DFT results

Ag$_{3}$GeS$_{4}$ in I$\bar{4}$2m, neutral Ge monovacancy (VGe), calculated in a cell of 32 atoms by r2SCAN+SOC => near-Fermi-level density of states (DOS, window half-width ≈ 0.4 eV) 0.622 states/eV per atom
LaSbP$_{2}$ in Cm by DFT (r2SCAN) => heat of formation -0.9 eV/atom
PtPd3Se8 in C2/m by DFT (LDA) => near-Fermi-level density of states (DOS, window half-width ≈ 0.4 eV) 0.382 states/eV per atom
Al$_{2}$NiRu$_{2}$ in I4mm, neutral Al monovacancy (VAl) (8-fold site), calculated in a cell of 25 atoms by DFT (LDA) => near-Fermi-level density of states (DOS, window half-width ≈ 0.4 eV) 1.105 states/eV per atom
Gd$_{2}$O$_{3}$, film, in (11$\bar{2}$0) orientation,, ~7 Å thick, outermost Gd replaced by Ga by hybrid DFT (HSE06) => electron affinity χ 4.3 eV
(101) Mo$_{4}$VSi$_{3}$ surface in I4/mcm, 8.6 Å slab by hybrid DFT (HSE06) (remark: doubtful: it includes the strain energy of another functional's geometry) => surface energy γ 2.6 J/m²
Zr5Ru4Cu in P4/mmm, (110) surface, 9.1 Å film by DFT-PBEsol => surface energy γ 2.1 J/m²
(11$\bar{2}$0) Sn$_{4}$NiCo surface in R$\bar{3}$m, 8.7 Å slab by r2SCAN+rVV10 => electron work function 4.7 eV
Ni$_{4}$Zr$_{3}$Si$_{4}$ in Immm, Hf at the Zr position (HfZr) (12-fold site), site fraction 1/9 by r2SCAN+rVV10 => near-Fermi-level density of states (DOS, window half-width ≈ 0.4 eV) 0.370 states/eV per atom
(010) NiVGe surface in Pnma, 5.4 Å slab by DFT-PBEsol (remark: doubtful) => net magnetization 0.3 μ_B/atom
rock-salt ScS, C at the S position (CS), site fraction 1/16 by hybrid DFT (HSE06) => energy of substitution 1.6 eV
Bi$_{2}$Sn$_{6}$Pd in P31m, Pb at the Bi position (PbBi), site fraction 1/6 by DFT-PBEsol => unit cell dimension a 8.161 angstrom, unit cell dimension c 4.153 angstrom, average bond length at the dopant site (9 nearest neighbors) 3.312 angstrom, per-atom volume change ΔV/V$_{0}$ -0.148 %
NbRu5Al4 in P4/mmm, (110) surface, 4.3 Å film by hybrid DFT (HSE06) (remark: doubtful: it includes the strain energy of another functional's geometry) => surface energy γ 2.7 J/m²
RuO2 in Pa-3, Lu substituting for Ru, 1 in 8 by DFT-PBEsol => near-Fermi-level density of states (DOS, window half-width ≈ 0.4 eV) 0.589 states/eV per atom
gamma′-AlNi$_{3}$, Cu at the Al position (CuAl), site fraction 1/8 by PET-OMat-S (machine-learned potential) => energy of substitution 2.0 eV
HfPtSi in P21/m by TM (remark: doubtful: it includes the strain energy of another functional's geometry) => heat of formation -1.2 eV/atom
(100) CoBaO$_{3}$ surface in Cmcm, 8.5 Å slab by r2SCAN+rVV10 => electron work function 4.8 eV
CuSrGe in P2$_{1}$3 by mBEEF (remark: doubtful: it includes the strain energy of another functional's geometry) => heat of formation -0.4 eV/atom
AgYTe$_{2}$O$_{8}$ in I$\bar{4}$, Nb at the Te position (NbTe) (site 1 of 2), site fraction 1/8 by optB86b-vdW (remark: doubtful: the moment doesn't fit the electron count, so bands are partly filled on this k-mesh) => total spin magnetic moment of the cell 0.556 Bohr magnetons, largest on-site spin moment 0.162 Bohr magnetons
(10$\bar{1}$1) Ni$_{6}$TiGe$_{6}$ surface in P6/mmm, 3.8 Å slab by DFT (LDA) => net magnetization 0.0 μ_B/atom
IrRu$_{2}$Si$_{3}$ in P4/mmm, neutral Ru monovacancy (VRu), calculated in a cell of 24 atoms by DFT-PBEsol => near-Fermi-level density of states (DOS, window half-width ≈ 0.4 eV) 0.399 states/eV per atom
(001) Al$_{12}$Re surface in Im$\bar{3}$, 11.2 Å slab by DFT-PBEsol => near-Fermi-level density of states (DOS, window half-width ≈ 0.2 eV) 0.405 states/eV per atom
Sn$_{4}$ZrS$_{7}$Se$_{3}$ in P3m1, As at the Se position (AsSe) (site 1 of 3), site fraction 1/9 by rVV10 (remark: doubtful: the moment doesn't fit the electron count, so bands are partly filled on this k-mesh) => theoretical energy separation between the highest filled and lowest empty states 0.000 eV
CaAuAl2 in Cmcm by hybrid DFT (HSE06) => theoretical band gap 0.0 eV